| Compound | Symmetry | Case | Method | Calculated bandgap energy [eV] |
|---|---|---|---|---|
| XeF2 | I4/mmm | at 2 GPa | DSH+SOC | 6.38 |